Simulation summary

## [In(C2F3O2)(H2O)5]²⁺ complex in water, octahedral, singlet, ligand bound by 1 carboxyl O; ligand, in any protonation state: trifluoroacetate
B3LYP-D4/C-PCM with no outer waters results
bond length from In to the ligand's carboxyl O: 2.156 Å
shortest bond length from In to water: 2.193 Å
longest bond length from In to water: 2.211 Å